At the r2SCAN level, La3Pt4Zn4 in Immm shows an orientation-averaged linear expansion coefficient α(300 K) of 13.0 10⁻⁶/K, a mean coefficient of linear thermal expansion from 300 to 1000 K of 13.3 10⁻⁶/K, a direction-averaged linear thermal expansivity at 300 K from a full quasi-harmonic calculation of 14.2 10⁻⁶/K, a mode-averaged Grüneisen parameter ⟨γ⟩ at T = 300 K of 1.94, a rate of pressure rise with temperature at constant volume at 300 K of 3.9 MPa/K and a volumetric expansion from zero-point vibrations relative to the static lattice of 0.32 % of volume.

According to r²SCAN+U, trigonal IrNiAgF6 in P-31c, trigonal (temperature: 600 K) has a median speed of heat-carrying phonons along the highest-κ direction of 1.3 km/s and a median heat-carrier lifetime in the most thermally conductive direction of 2.3 ps.

According to r2SCAN, tetragonal Mn2SrP2 in I4/mmm, tetragonal (temperature: 600 K) has a lattice thermal conductivity of 2.4 W/mK, a κ_L (isotopically pure) of 2.4 W/mK, a κ_L at 100 nm grain size of 2.0 W/mK, a lattice heat diffusivity of 1.2 mm²/s, a volumetric heat capacity at constant volume of 2.05 MJ/(m³ K) and a heat-capacity-weighted anharmonic linewidth-to-frequency ratio in percent of 2.9.

At the r2SCAN level, MnTa4S8 in P63/mmc shows a Mn-projected ⟨ω_ph⟩ of 150 1/cm, a Ta-projected ⟨ω_ph⟩ of 142 1/cm and a S-projected ⟨ω_ph⟩ of 306 1/cm.

At the r²SCAN+SOC level, Ba3CaGe2 in Ibam (remark: The undoped crystal's own electrons and holes change the coefficient by 10 μV/K or more up to 10¹⁸ per cm³ at 300 K, up to 10¹⁹ at 600 K and up to 10²⁰ at 900 K, and the second set's often at heavier doping and lower temperature too. Those values, of which some even have their sign reversed, hang on the gap, and on giving electrons and holes the same relaxation time. r2SCAN usually makes a gap too narrow. HSE06 gives these bands a gap of 0.33 eV) shows a S (undoped, τ ∝ 1/DOS, 300 K) of -237 μV K⁻¹, a S (undoped, τ ∝ 1/DOS, 600 K) of -149 μV K⁻¹ and a S (undoped, τ ∝ 1/DOS, 900 K) of -110 μV K⁻¹.

According to r2SCAN, orthorhombic ZrMgN2 in Pnma, orthorhombic (temperature: 300 K) has a phonon frequency at which cumulative κ_lat reaches 50% of the total of 77 1/cm and a phonon frequency at which cumulative κ_lat reaches 90% of the total of 170 1/cm.

According to r²SCAN+rVV10, trigonal YH2Br in P-3m1, trigonal has an isochoric specific heat capacity (298 K) of 0.346 kJ/(kg K).

According to r2SCAN, monoclinic Ga2InN3 in Cc, monoclinic has a highest polar LO phonon frequency of 699 1/cm.

At the r2SCAN level, monoclinic Zn2TeO5 in C2/c, monoclinic shows a V/N of 11.2 Å³ per atom.

According to r2SCAN, La2Ti4O11 in C2/c has a highest phonon frequency ω_max of 829 1/cm, a highest long-wavelength LO phonon frequency ω_LO of 828 1/cm, a phonon band centre of 364 1/cm, a Debye temperature θ_D from the average phonon frequency of 699 K, a maximum phonon gap width Δω_max of 0 1/cm and a vibrational zero-point energy of 67.8 meV/atom.

According to r2SCAN, orthorhombic ZrZnSr2S5 in Cmc21, orthorhombic (temperature: 300 K) has an intragrain lattice thermal conductivity along a for a grain size of 100 nm of 2.0 W/mK, a lattice contribution to the thermal conductivity along b within one grain of size 100 nm of 0.64 W/mK and a phonon thermal conductivity in the c direction inside one 100 nm grain of 0.69 W/mK.

At the r²SCAN+SOC level, conduction electrons in orthorhombic SnAg2TeS2 in Cmc21, orthorhombic (remark: The undoped crystal's own electrons and holes change the coefficient by 10 μV/K or more up to 10¹⁸ per cm³ at 900 K, and the second set's often at heavier doping and lower temperature too. Those values hang on the gap, and on giving electrons and holes the same relaxation time. r2SCAN usually makes a gap too narrow. HSE06 gives these bands a gap of 1.06 eV) shows a peak thermoelectric power factor per relaxation time at 600 K for a thermopower magnitude of 100 μV/K or more of 3.3 ×10¹⁰ W/(m K² s) and a peak thermoelectric power factor per relaxation time at 900 K for a thermopower magnitude of 100 μV/K or more of 7.3 ×10¹⁰ W/(m K² s).